{"compound": "bixbyite diindium trioxide", "system": "Br dopant on an O site, charge +2, spin 1/2, about C1 symmetry, nucleus: In with 6 O at 2.08 to 2.30 Å, 2.3 Å from the atom with the most spin", "method": "HSE06", "C_Q(¹¹⁵In) [MHz]": 154, "η": 0.68, "net unpaired spin inside the atomic Voronoi polyhedron [electrons]": 0.000, "s contribution to the site's PAW-sphere spin magnetisation [electrons]": -0.008, "net p-electron spin within the atom's projector augmented-wave sphere [electrons]": -0.003, "d contribution to the site's PAW-sphere spin magnetisation [electrons]": 0.010}